Within DFT-PBEsol, Hf<sub>2</sub>CuPd (P4mm, tetragonal) (1/1 superlattice) is found to have a density of states within about 0.4 eV of the Fermi level of 0.530 states/eV per atom and a highest zone-centre vibration of the computed cell of 174.6 cm⁻¹.
CdHgS<sub>2</sub> (R-3m, rhombohedral) was studied in DFT-r2SCAN, where its density of states within about 0.4 eV of the Fermi level equals 0.314 states/eV per atom.
Hf<sub>6</sub>GeBi<sub>2</sub> (P-6, hexagonal) was studied in GAM (remark: doubtful: it relaxed to a cell whose proportions differ from the given one's by over 8%), where its density of states within about 0.4 eV of the Fermi level equals 0.698 states/eV per atom.
Within DFT-r2SCAN, Zr<sub>6</sub>CN<sub>2</sub> (P-31m, trigonal) is found to have a density of states within about 0.4 eV of the Fermi level of 0.744 states/eV per atom.
Within WC, Sr<sub>2</sub>Ag<sub>2</sub>PBi (P3m1, trigonal) is found to have a density of states within about 0.4 eV of the Fermi level of 0.171 states/eV per atom.
Within DFT (LDA), Co<sub>2</sub>InS<sub>2</sub> (I4/mmm, tetragonal) is found to have a density of states within about 0.4 eV of the Fermi level of 0.853 states/eV per atom, a spin polarisation near the Fermi level of 9.08 % and a largest spin moment on one atom of 0.604 μB.
Cu<sub>5</sub>Al (P-62m, hexagonal) was studied in LDA (VWN), where its density of states within about 0.4 eV of the Fermi level equals 0.290 states/eV per atom.
CoVS<sub>3</sub> (P2<sub>1</sub>/m, monoclinic) was studied in DFT-PBEsol, where its density of states within about 0.4 eV of the Fermi level equals 0.523 states/eV per atom.
HfTiCr<sub>4</sub> (Pmma, orthorhombic) (2/2 superlattice) was studied in r2SCAN+rVV10, where its density of states within about 0.4 eV of the Fermi level equals 0.618 states/eV per atom.
L12 Pt<sub>3</sub>Ag (Pm-3m, cubic) was studied in TM, where its density of states within about 0.4 eV of the Fermi level equals 0.874 states/eV per atom.
Within DFT-r2SCAN, Pd<sub>2</sub>AlGa (P4/mmm, tetragonal) (1/1 superlattice) is found to have a density of states within about 0.4 eV of the Fermi level of 0.331 states/eV per atom, a shear modulus (Hill average) of 42.06 GPa, a Young's modulus (Hill average) of 116.2 GPa, a Poisson's ratio (Hill average) of 0.381, a longitudinal speed of sound in a polycrystal of 4.945 km/s and a transverse speed of sound in a polycrystal of 2.166 km/s.
Within mBEEF, CdTiAlGa (Pmmm, orthorhombic) (1/1 superlattice) is found to have a density of states within about 0.4 eV of the Fermi level of 0.364 states/eV per atom.
Within HSE06+D3(BJ), TaPtSe<sub>4</sub> (P-3m1, trigonal) (1/1 superlattice) is found to have a density of states within about 0.4 eV of the Fermi level of 0.245 states/eV per atom.
Within DFT-r2SCAN, AgIn<sub>2</sub> (P6<sub>3</sub>/mmc, hexagonal) is found to have a density of states within about 0.4 eV of the Fermi level of 0.335 states/eV per atom.
Within vdW-DF2, SrLaAu<sub>4</sub>Sn<sub>4</sub> (P4mm, tetragonal) (1/1 superlattice) is found to have a density of states within about 0.4 eV of the Fermi level of 0.410 states/eV per atom.
Within DFT-PBEsol, Nb<sub>2</sub>Cd<sub>3</sub>Ir<sub>3</sub> (R-3m, rhombohedral) (1/1 superlattice) is found to have a density of states within about 0.4 eV of the Fermi level of 0.758 states/eV per atom.